Computed values

atomic Rh adsorbed on Rh(111) precovered with 7.9 CO per nm², 1.01 nm² cell by r2SCAN+rVV10//rev-vdW-DF2 (remark: the same calculation in rev-vdW-DF2 missed its lab check on clean surfaces; the slab's lower magnetic state isn't used) => formation energy (against Rh(s)) 1.33 eV, change in adsorption energy from the clean surface (positive if weaker) -0.29 eV
Mo((CH3)3CN)2 adsorbed on Si-terminated tetragonal MoSi2(112) by rev-vdW-DF2 (remark: this method missed its lab check) => formation energy (against Mo(s), CH4(g), NH3(g) and H2(g)) 3.99 eV
H adatom on Mo(110) by optB88-vdW//rev-vdW-DF2 (remark: the same calculation in rev-vdW-DF2 missed its lab check) => formation energy (against H2(g)) -0.67 eV
one N atom replacing one O atom in a-InGaZnO4 cooled at a rate of 3 K ps⁻¹, at an O site originally bonded to Zn at 1.99 Å, In at 2.03 Å, In at 2.05 Å, Fermi level at the conduction band minimum, against ½N2 and ½O2 by r2SCAN meta-GGA (remark: a learned potential made the glass; not checked against measurements, and a related check on crystals missed; one site in one model) => formation energy (charge +1) 5.67 eV, formation energy (charge -1) 4.02 eV
O vacancy near the interface of amorphous Al2O3 on bixbyite In2O3(001), 1.9 Å into the amorphous Al2O3 from interface 1, at a site bonded to 3 Al, Fermi level at the VBM of bixbyite In2O3, against O2 molecules by HSE06 hybrid DFT (remark: one site in one model; includes a wider rearrangement of the stack; not converged with the cell's size; a lower structure may be missing; not checked against measurements) => formation energy (charge +2) -2.84 eV
N_O defect in a-In-Ga-Zn-O with a cation ratio of In:Ga:Zn = 3:2:1, at an O site originally bonded to Ga at 1.88 Å, Ga at 1.89 Å, In at 2.25 Å, In at 2.29 Å, Fermi level at the conduction band minimum, against ½N2 and ½O2 by HSE06 (relaxed in HSE06) (remark: a learned potential made the glass; not checked against measurements, and a related check on crystals missed; one site in one model) => formation energy (charge +1) 5.54 eV, formation energy (charge 0) 4.88 eV, formation energy (charge -1) 3.84 eV
Ru(hfac) adsorbed on Ru(0001), hfac: hexafluoroacetylacetonate by r2SCAN+rVV10//rev-vdW-DF2 (remark: the same calculation in rev-vdW-DF2 missed its lab check) => formation energy (against Ru(s), H2O(g), CH4(g), HF(g) and H2(g)) 9.33 eV
RuF2 adspecies on the Al termination of RuAl(100) by r2SCAN+rVV10//rev-vdW-DF2 (remark: the same calculation in rev-vdW-DF2 missed its lab check) => formation energy (against Ru(s), HF(g) and H2(g)) -1.49 eV